Calculated properties

tetragonal Mg₅CBi₂ [I4̄m2] by r²SCAN+rVV10 => volume 22.1 Å³ per atom
hexagonal ScNi₅ [P6₃mc] by r²SCAN => magnetic moment 0.35 μB per atom
(1 1 2)-oriented tetragonal MgSiSb₂ surface [I4̄2d] by r²SCAN (remark: may be polar) => surface energy 0.63 J/m²
monoclinic C₂F₄ [P2₁/c] by optB86b-vdW => magnetic moment 0.00 μB per atom
monoclinic SrCoO(AsO₄) [C2/c] by r²SCAN+U => density 4.94 g/cm³, energy above competing phases 16 meV/atom
monoclinic Sn₂WO₄ [P2₁/c] by r²SCAN+rVV10 => density 7.58 g/cm³, energy above competing phases 168 meV/atom, cohesive energy 5.43 eV/atom, states at Fermi level 0.26 per eV per atom
monoclinic CaBi₂ZrS₆ [P2/c] by r²SCAN => density 4.62 g/cm³, cohesive energy 4.22 eV/atom
cubic antiperovskite Sr₃BiN, temperature: 900, bands: hse06 by Boltzmann transport at a constant relaxation time (r²SCAN's bands fitted to HSE06's, with spin-orbit coupling) => Seebeck coefficient without doping at 900 K 45 μV/K